| crystal | symmetry | method | computed E_gap [eV] |
|---|---|---|---|
| Ba2Se3 | P-1 | hybrid DFT (HSE06) | 2.08 |
| HfTi2Ru3Al6 | #44 | DFT (PBEsol) | 0.34 |